Simulation summary

With DFT (PBE), we obtain for rhombohedral ordered Mg0.5Cd0.5SnO3 [R3] a formation energy of -1.75 eV/atom. With rev-vdW-DF2, we obtain for WMoSe2Te2 [P-6m2] a lattice constant a of 3.412 Å, a lattice constant c of 13.62 Å, a density of 8.378 g/cm³ and a mean distance to the nearest neighbour of 2.640 Å. Calculations on trigonal ScGe2SbTe5 [P3m1] with B3LYP yield a theoretical smallest direct gap of 1.073 eV. With DFT (PBEsol), we obtain for L10 NiZn [P4/mmm] a density of states within about 0.2 eV of the Fermi level of 0.310 states/eV per atom and a mean Fermi velocity of 7.108 10⁵ m/s.